[r2SCAN meta-GGA] ZrGeTe3Se (P21/m): magnetic moment per atom = 0.00 μB per atom
[r2SCAN meta-GGA] Lu2Ir2Te (R-3m): magnetic moment per atom = 0.00 μB per atom
[r2SCAN+rVV10] Th5IrTe4 (C2/m): magnetic moment per atom = 0.00 μB per atom
[r2SCAN+rVV10] LiCuGe (P4/nmm): magnetic moment per atom = 0.00 μB per atom
[r2SCAN meta-GGA] Na5Ca5Au2O4 (R-3m): magnetic moment per atom = 0.00 μB per atom
[r2SCAN meta-GGA] SrTh2N2F4 (P-3m1): magnetic moment per atom = 0.00 μB per atom
[r2SCAN+rVV10] WI4F2 (I4/m): magnetic moment per atom = 0.00 μB per atom
[r2SCAN meta-GGA] TlCaF3 (Pm-3m): magnetic moment per atom = 0.00 μB per atom